Calculated properties

Q: What does r²SCAN+U give for CuMnTeO6 [P4_2nm]?
A: The formation energy per atom is -1.30 eV/atom.

Q: What does PBEsol give for Mg3Rh4Tl2H [I4/mmm]?
A: The mass density is 9.60 g/cm3, the energy relative to competing phases is 70 meV per atom and the total DOS at the Fermi energy is 0.41 per eV per atom.